{"compound": "beta-Ga2O3", "system": "Cu replacing Ga, charge -1, spin 1/2, on the Ga site with 6 O at a mean 2.00 Å, about C1 symmetry, nucleus: Cu with 6 O at 1.95 to 2.25 Å, part of the defect and with the most spin", "method": "r2SCAN on HSE06 geometries", "remark": "not checked against measurements", "⁶³Cu quadrupole coupling constant C_Q [MHz]": -125}
{"compound": "α-quartz SiO2", "space_group": "#154", "system": "Al replacing Si neighboring an interstitial Cu atom, charge -1, spin 1/2, about C2 symmetry, nucleus: Cu with 2 O at 2.07 Å and 1 Si at 2.30 Å, part of the defect and with the most spin", "method": "HSE06 hybrid DFT", "remark": "not checked against measurements; this charge is never the stable one", "⁶³Cu quadrupole coupling constant C_Q [MHz]": -32.5, "η": 0.44}